Simulation summary

When Ag2BeSnTe4 (I-4) is calculated with r²SCAN, the density is 5.84 g/cm3 and the cohesion energy is 2.98 eV atom⁻¹.

We ran r2SCAN+rVV10 on the Na9RhSi6O18(10-11) surface (#146) and found that its surface energy σ is 0.88 J/m^2.

When Rb4Ge2Sb2OS7I2 (#1) is calculated with Meep, on r2SCAN+rVV10 with the gap of HSE06, the ER of the wire-grid polarizer (WGP) at 193 nm is 42.9 dB and the transmission of the wire grid at 193 nm is 27 %.

When the (110) face of barium magnesium tantalum oxide Ba2MgTaO6 (#225) is calculated with r2SCAN+rVV10, the surface energy σ is 1.21 J/m^2.

We ran r2SCAN+rVV10 on the Co-Ni-Be compound CoNi3Be4 (#229) and found that its calculated Eg is 0.00 eV.

When the ordered Hf0.5Zr0.5Au3(101) surface (#25) is calculated with r²SCAN, the surface energy σ is 1.27 J/m^2.

We ran r²SCAN on the zinc gallium aluminum arsenide ZnGa3Al2As6 (#157) and found that its density is 4.74 g/cm3, its ΔE vs. competing phases is 51 meV atom⁻¹, its cohesion energy is 3.29 eV atom⁻¹ and its electronic DOS g(EF) is 0.25 per eV per atom.

We ran PBEsol on Sc4CON2 (#164) and found that its calculated Eg is 0.00 eV.